compound	system	method	nearest-neighbor Sc-As distance (charge state 0) [Å]	scandium displacement from the lattice site in the 0 charge state [Å]
gallium monoarsenide (GaAs)	Sc substituting for Ga (ScGa)	DFT-r2SCAN	2.57	0.14